Within r²SCAN, AlGa3Mn3O12Y (R-3, rhombohedral) (remark: not the ground state) is found to have a volume of 9.8 Å³ per atom.

Within HSE06, a (010)-oriented surface of barium gold bismuth selenide (BaAuBiSe3) (P21/m, monoclinic) (4.2 Å film) (remark: doubtful: it includes the strain energy of another functional's geometry) is found to have a surface energy of 0.33 J/m².

Within PBEsol, a (10-10)-oriented surface of ScAu5 intermetallic (P-62m, hexagonal) (13.0 Å film) is found to have a density of states within about 0.2 eV of the Fermi level of 0.480 states/eV per atom.

The (11-20) surface of Sc2TeSe (P63/mmc) (5.8 Å film) was studied in HSE06, where its work function equals 3.09 eV.

Within HSE06, a (100)-oriented surface of V3Ru5 intermetallic (Pbam, orthorhombic) (7.8 Å film) is found to have a work function of 4.14 eV.

Ge substituting for Si (site 5 of 5) in HfCo2NiSi5 (P3m1) (1 in 20) was studied in r²SCAN, where its substitution energy equals 0.56 eV.

A B dopant on a Si site in scheelite-type O4SiZr (1 in 10) was studied in DSH, where its calculated widest gap near the Fermi level equals 4.877 eV, its calculated gap between filled and empty levels equals 1.492 eV, its net spin moment of the cell equals 1 μB and its largest spin moment on one atom equals 0.244 μB. As measured, undoped O4SiZr (body-centred tetragonal, I41/amd) has a band gap of 6.5 eV (approximate).

A (001)-oriented surface of V2PtNi8 intermetallic (C2/m, monoclinic) (10.8 Å film) was studied in PBEsol, where its density of states within about 0.2 eV of the Fermi level equals 1.188 states/eV per atom.